r2SCAN-D4//ωB97X-D3(BJ) run on gas-phase EI fragmentation pathway HfFCl + e⁻ → HfCl + F⁺ + 2e⁻ (remark: not checked against measurements) finished: minimum energy thermochemically required for the reaction at 0 K = 24.51 eV